Computed values

TiSn3S4Te4 (C2), V substituting for Sn (next to 2 S and 4 Te), 1 in 6 by DFT (r2SCAN) → substitution energy -1.19 eV
I1 O1 Sc1, Br atom occupying an I lattice site (2-fold site) in a sheet, doped with 12.5% bromine by TASK (remark: doubtful) → ionisation energy 6.17 eV
Ca1 Rh2 Y1(110) (P4/mmm), 4.8 Å slab by DFT (LDA) → N(E) within ~0.2 eV of EF 0.567 states/eV per atom
Au4 Bi1 Pd3 (I4/mmm), neutral Bi-site vacancy, 32-atom supercell by DFT (LDA) → N(E) within ~0.4 eV of EF 0.553 states/eV per atom
C1 N1 Ti2 (P1̄), O atom occupying a C lattice site (site 1 of 2), 1 of 6 replaced by DFT (LDA) → N(E) within ~0.4 eV of EF 0.362 states/eV per atom
bridgmanite (MgSiO₃), Fe atom occupying a Mg lattice site, 1 of 8 replaced by HSE12s → calculated largest energy gap near the Fermi level 5.601 eV, calculated occupied-unoccupied gap 5.601 eV, net spin magnetisation per cell 4 Bohr magnetons, largest single-site spin moment (m_max) 3.611 Bohr magnetons [expt.: undoped MgSiO3 (enstatite, Pbca): band gap = 8.8 eV (300 K, normal-incidence specular reflectance)]
YCu6Ga6 (C2/m) by DFT-PBEsol → N(E) within ~0.4 eV of EF 0.257 states/eV per atom
ordered In₀.₂Ga₀.₈As₀.₈Sb₀.₂ (Imm2) by PET-OMAD-S (machine-learned potential) → heat of formation -0.23 eV/atom
Bi1 La1 O3 (R3̄) by vdW-DF-cx → heat of formation -2.44 eV/atom
B1 N2 Ti4 (Cmcm), S atom occupying a B lattice site, 1 of 6 replaced by hybrid DFT (HSE06) → N(E) within ~0.4 eV of EF 0.285 states/eV per atom
Cd4 Hg2 S3 Te3 (P1), neutral antisite Te on the Cd sublattice (site 2 of 4), 24-atom supercell by PBE0-1/3 → calculated largest energy gap near the Fermi level 1.210 eV, calculated occupied-unoccupied gap 1.210 eV, net spin magnetisation per cell 0.000 Bohr magnetons, largest single-site spin moment (m_max) 0.000 Bohr magnetons
O3 Si1 Sr1(010) (Pna2₁), 5.6 Å slab by DFT-PBEsol → calculated smallest direct gap 3.799 eV
Rh2 Sn2 Sr1 (Cmme) by hybrid DFT (HSE06) → N(E) within ~0.4 eV of EF 0.445 states/eV per atom
Ba4Mg4SiGe3 (Pm) by DFT-PBEsol → cell volume per atom 27.4 Å3/atom
Ag2 Al4 Ga1 (R3̄m) by DFT (r2SCAN) → calculated bandgap 0.00 eV
trigonal Na₃InCl₆(0001), 18.5 Å slab by GW (G0W0 from PBE) → calculated smallest direct gap 6.868 eV
O5 Sr2 Zn3(010) (Immm), 6.3 Å slab by HSE12s → ionisation energy 5.42 eV
Cu2 O5 Ru1 (C2/m), neutral O-site vacancy (1-fold site), relative to the pure elements, supercell of 32 atoms by hybrid DFT (HSE06) (remark: doubtful: it includes the strain energy of another functional's geometry) → ΔEf 1.34 eV
Br3 K2 Rb1 (P1) by DFT (r2SCAN) → cell volume per atom 38.1 Å3/atom
Cu2 Y1 Zn1 (Pnma), neutral Cu-site vacancy (9-fold site), relative to the pure elements, supercell of 32 atoms by DFT-PBEsol → ΔEf 0.74 eV
In3 Sc10 Te3 (P6̄2m), neutral Sc-site vacancy (next to 3 In, 10 Sc and 2 Te), 32-atom supercell by DFT (r2SCAN) → N(E) within ~0.4 eV of EF 0.840 states/eV per atom
Al4 O11 Y4 (Pm), Ca atom occupying an Y lattice site (site 1 of 4), 1 of 8 replaced by DFT-PBEsol → largest single-site spin moment (m_max) 0.022 Bohr magnetons
Fe3 Ni1 Pt2(110) (P4/mmm), 7.5 Å slab by DFT (LDA) → net spin moment 1.66 μB per atom
ringwoodite (Mg₂SiO₄), Rh atom occupying a Mg lattice site, 1 of 8 replaced by DSH → calculated largest energy gap near the Fermi level 4.563 eV, calculated occupied-unoccupied gap 4.563 eV, net spin magnetisation per cell 1 Bohr magnetons, largest single-site spin moment (m_max) 0.779 Bohr magnetons [expt.: undoped Mg2SiO4 (forsterite, Pnma): band gap = 7.8 eV]